compound	space group	system	method	remark	result
hexagonal Ge2Sb2Te5	-	under +4.5% shear between [1-100] and [0001]	MS2	doubtful: the k-mesh, or the interpolation on it, may be too coarse	density of electronic states g(E) within roughly 0.2 eV on either side of the Fermi level 0.119 states/eV per atom
CN3Nb3Ti	P3m1	-	optB88-vdW	-	density of electronic states g(E) within roughly 0.2 eV on either side of the Fermi level 0.443 states/eV per atom
Co5Cu3	R-3m	+2.25% biaxial strain in (0001), no Poisson relaxation	r²SCAN	-	density of electronic states g(E) within roughly 0.2 eV on either side of the Fermi level 0.699 states/eV per atom; DOS spin polarization near EF -58.78 %; highest spin moment of any atom 1.947 μB
ScTe	P63/mmc	+0.75% biaxial strain in the (10-10) plane	GGA-PBEsol	-	density of electronic states g(E) within roughly 0.2 eV on either side of the Fermi level 0.549 states/eV per atom; strain-induced change in total energy 0.689 meV per atom; average in-plane normal stress (+ tensile, − compressive) 0.747 GPa
Al3Co2Ni	P4/mmm	-	GGA-PBEsol	-	density of electronic states g(E) within roughly 0.2 eV on either side of the Fermi level 0.586 states/eV per atom
Cr3Sb2V3	R32	external pressure of 10 GPa	r²SCAN	-	density of electronic states g(E) within roughly 0.2 eV on either side of the Fermi level 0.723 states/eV per atom
AlCo5IrMo	Amm2	(100)-plane biaxial strain: -1.5%	rSCAN	doubtful: the average over energy may be far from the value at the Fermi level itself, and can even change the other way	density of electronic states g(E) within roughly 0.2 eV on either side of the Fermi level 1.094 states/eV per atom
CoFePt2	P4/mmm	constrained to the MoCoPt2 lattice	v2-sregTM	-	density of electronic states g(E) within roughly 0.2 eV on either side of the Fermi level 0.439 states/eV per atom; mean Fermi velocity ⟨vF⟩ 5.569 10⁵ m/s; DOS spin polarization near EF -14.17 %; highest spin moment of any atom 3.149 μB
CePtSi	I41md	at 4.5 GPa	GGA-PBEsol	-	density of electronic states g(E) within roughly 0.2 eV on either side of the Fermi level 1.516 states/eV per atom
LuScSi	I4/mmm	-	r²SCAN	-	density of electronic states g(E) within roughly 0.2 eV on either side of the Fermi level 1.004 states/eV per atom
AuRuTi4	P4/mmm	-	AM05	-	density of electronic states g(E) within roughly 0.2 eV on either side of the Fermi level 0.611 states/eV per atom
PtNiSi	P4/nmm	-	rMS-RPBEl	-	density of electronic states g(E) within roughly 0.2 eV on either side of the Fermi level 0.112 states/eV per atom
CoGa3Ti4	Pmm2	constrained to the Zr4CoGa3 lattice	GGA-PBEsol	-	density of electronic states g(E) within roughly 0.2 eV on either side of the Fermi level 1.028 states/eV per atom
W2Ru7Co	P3m1	+2.25% shear strain between [1-100] and [0001]	HSE	doubtful: the cells may be in different spin or electronic states, so their differences needn't come from the stated change	density of electronic states g(E) within roughly 0.2 eV on either side of the Fermi level 0.666 states/eV per atom; DOS spin polarization near EF 0.85 %; highest spin moment of any atom 1.926 μB
AlHg7	Fm-3m	constrained to the Au7Al lattice	GGA-PBEsol	doubtful	density of electronic states g(E) within roughly 0.2 eV on either side of the Fermi level 0.258 states/eV per atom
MnRu5	Amm2	constrained to the MnFe5 lattice	r²SCAN	-	density of electronic states g(E) within roughly 0.2 eV on either side of the Fermi level 0.610 states/eV per atom
Ni3W	P63/mmc	(11-20)-plane biaxial strain: +2.4%	r²SCAN	-	density of electronic states g(E) within roughly 0.2 eV on either side of the Fermi level 0.859 states/eV per atom; strain-induced change in total energy 17.49 meV per atom; average in-plane normal stress (+ tensile, − compressive) 10.21 GPa
Ti8Cr	I4/mmm	-	MS1	-	density of electronic states g(E) within roughly 0.2 eV on either side of the Fermi level 1.708 states/eV per atom
ordered NaSi0.75Ge0.25	Pmm2	-	LDA	-	density of electronic states g(E) within roughly 0.2 eV on either side of the Fermi level 0.263 states/eV per atom
BiIn2Sb	P21/m	(100)-plane biaxial strain: -0.75%	HSE	doubtful	density of electronic states g(E) within roughly 0.2 eV on either side of the Fermi level 0.144 states/eV per atom
CuIr4Ni	P3m1	constrained to the Co4NiCu lattice	SCAN	-	density of electronic states g(E) within roughly 0.2 eV on either side of the Fermi level 0.854 states/eV per atom
Zr3Ni	Pm-3n	-	OFR2	-	density of electronic states g(E) within roughly 0.2 eV on either side of the Fermi level 1.272 states/eV per atom
Zn3Cu2O5	Immm	-	r²SCAN	-	density of electronic states g(E) within roughly 0.2 eV on either side of the Fermi level 0.219 states/eV per atom
CuN2Ni7	P4/mmm	constrained to the Mn7CuN2 lattice	r²SCAN	-	density of electronic states g(E) within roughly 0.2 eV on either side of the Fermi level 1.043 states/eV per atom; DOS spin polarization near EF -72.63 %; highest spin moment of any atom 1.169 μB
Fe3Zn	Immm	-	vdW-DF-cx	-	density of electronic states g(E) within roughly 0.2 eV on either side of the Fermi level 0.750 states/eV per atom; mean Fermi velocity ⟨vF⟩ 2.750 10⁵ m/s; DOS spin polarization near EF -0.60 %; highest spin moment of any atom 2.219 μB; energy per atom referenced to the Fm-3m structure -18.87 meV per atom
HfW3C2N2	R-3m	-	HSE	-	density of electronic states g(E) within roughly 0.2 eV on either side of the Fermi level 0.424 states/eV per atom
C3Ti2V2	R3m	(0001)-plane biaxial strain: +1%	WC	-	density of electronic states g(E) within roughly 0.2 eV on either side of the Fermi level 0.513 states/eV per atom
B3InNP3	Pm	-	revTPSS	-	density of electronic states g(E) within roughly 0.2 eV on either side of the Fermi level 0.189 states/eV per atom
AgCs2F6Rb	Fm-3m	-	MS-B86bl	doubtful: the average over energy may be far from the value at the Fermi level itself, and can even change the other way	density of electronic states g(E) within roughly 0.2 eV on either side of the Fermi level 1.060 states/eV per atom
SrRh2SiGe	I4mm	-	PBEsol+SOC	-	density of electronic states g(E) within roughly 0.2 eV on either side of the Fermi level 0.315 states/eV per atom
C3Nb2	Cmcm	-	r²SCAN	-	density of electronic states g(E) within roughly 0.2 eV on either side of the Fermi level 0.312 states/eV per atom
Ir2MgSc4	R-3m	constrained to the Sc4Ir2Zn lattice	GGA-PBEsol	-	density of electronic states g(E) within roughly 0.2 eV on either side of the Fermi level 0.822 states/eV per atom